DFT results

* RbAg2ICl6 (P1): r2SCAN+rVV10 V_zz at the Rb nucleus -3.54 ×10²¹ V/m², asymmetry parameter of the electric field gradient at Rb 0.37, Rb quadrupolar coupling constant C_Q (absolute value) 11.4 MHz, highest Rb NQR frequency 5.85 MHz, V_zz at the I nucleus -168 ×10²¹ V/m², asymmetry parameter of the electric field gradient at I 0.04